Calculated properties

ScNi$_6$P$_4$ in P$\bar{6}$m2, neutral $\mathrm{Vac_{P}}$ defect (6-fold site), 33-atom supercell by optB88-vdW → density of states N(E) averaged over approximately E$_F$ ± 0.4 eV 0.545 states/eV per atom
MgRh2BiO6 in R3, neutral Rh-on-Bi antisite, 40-atom cell, from the pure elements by SevenNet-0 (machine-learned potential) → energy of formation 1.1 eV
Tl2Cr2PbO8 in R-3m, Sn substituting for Cr, 1 in 4 by HSE06 → computed max. energy gap near E$_F$ 2.354 eV, computed highest occupied to lowest unoccupied eigenvalue gap 2.354 eV
Y$_3$ScO$_6$ in R$\bar{3}$ by B3LYP → computed max. energy gap near E$_F$ 6.542 eV, computed highest occupied to lowest unoccupied eigenvalue gap 6.542 eV
Nb5Cr4Fe in P4/mmm, (110) surface, 4.3 Å film by PBEsol → work function 4.4 eV
IrCo in P$\bar{6}$m2 by HSE06 (remark: doubtful: it includes the strain energy of another functional's geometry) → formation energy 0.0 eV/atom
AgInSeTe in R3m by PBEsol → a-axis lattice constant 4.446 Å, unit-cell parameter c 21.33 Å
GaAlAs2 in P3m1, neutral As vacancy (site 5 of 6), 48-atom cell by r2SCAN → average outward displacement of the defect's nearest neighbors -0.193 Å, maximum host-atom displacement Δr$_{max}$ 0.421 Å
La$_4$BBrCl$_4$ in C2/m by MS-PBEl → density of states N(E) averaged over approximately E$_F$ ± 0.2 eV 0.443 states/eV per atom
Pd$_2$CuAl$_4$ in P4/mmm, $\mathrm{Ga_{Al}}$ defect, 1/16 substitution by HSE06 → density of states N(E) averaged over approximately E$_F$ ± 0.4 eV 0.256 states/eV per atom
zinc silicate phase II, $\mathrm{Se_{Si}}$ defect, 1/6 substitution by r2SCAN → a-axis lattice constant 7.037 Å, unit-cell parameter c 6.552 Å, avg. dopant–NN distance (4 neighbors) 1.906 Å, relative change in volume per atom 2.422 %
La$_2$PtAl$_6$Si$_4$ in R$\bar{3}$m, (10$\bar{1}$1) slab, film thickness 10.8 Å by HSE06 → computed electronic band gap 0.0 eV
VW$_8$ in I4/mmm, (1 1 0) slab, film thickness 13.3 Å by PBEsol (remark: doubtful) → density of states N(E) averaged over approximately E$_F$ ± 0.2 eV 0.612 states/eV per atom
Co$_4$InSn$_4$Pb$_3$ in Amm2 by r2SCAN+rVV10 → formation energy 0.2 eV/atom
Sc$_3$CoGa$_3$Ge$_2$ in P31m, $\mathrm{Cu_{Ge}}$ defect, 1/6 substitution by r2SCAN → substitutional energy 0.5 eV
Pt$_3$Ni$_3$Ge$_2$Si$_4$ in Pmm2, $\mathrm{Ga_{Si}}$ defect (site 3 of 4), 1/16 substitution by BEEF-vdW (remark: doubtful: it includes the strain energy of another functional's geometry) → substitutional energy -0.3 eV
(010)-oriented double perovskite Ca2FeMoO6 surface, 8.3 Å slab by PBEsol → density of states N(E) averaged over approximately E$_F$ ± 0.2 eV 0.267 states/eV per atom, near-E$_F$ spin polarization -94.30 %, maximum spin magnetic moment on a single atom 3.313 Bohr magnetons
Ta2Co3Si in P63/mmc, (10-10) surface, 4.2 Å film by r2SCAN+rVV10 (remark: doubtful: it includes the strain energy of another functional's geometry) → surface energy per unit area 3.6 J/m^2
Cs$_3$IrO$_4$ in I4/mmm, $\mathrm{Ru_{Ir}}$ defect, 1/4 substitution by MACE-MPA-0+D3(BJ) (machine-learned potential) → substitutional energy -0.1 eV
YSc$_6$GaN$_8$ in Pmm2 by r2SCAN+rVV10+SOC → computed max. energy gap near E$_F$ 0.513 eV, computed highest occupied to lowest unoccupied eigenvalue gap 0.513 eV
MoReS$_4$ in Cm, sheet, 2 ML by HSE03 → computed E$_g$^dir 1.029 eV
Ga$_4$Al$_4$Te$_3$Se$_5$ in P3m1, $\mathrm{P_{Se}}$ defect (site 2 of 5), 1/20 substitution by DSH (remark: doubtful) → total spin moment m$_s$ of the cell 1 Bohr magnetons, maximum spin magnetic moment on a single atom 0.253 Bohr magnetons
Bi$_3$SbSeTe$_5$ in R3m, $\mathrm{S_{Se}}$ defect, 1/4 substitution by DD-r2SCANH → computed max. energy gap near E$_F$ 0.727 eV, computed highest occupied to lowest unoccupied eigenvalue gap 0.727 eV
Cr$_8$Co in C2/m by r2SCAN → a-axis lattice constant 8.931 Å, lattice constant b 8.470 Å, unit-cell parameter c 2.828 Å, mass density 7.773 g cm⁻³, mean nearest-neighbor separation 2.438 Å, average bond length from Co to its 8 closest atoms 2.451 Å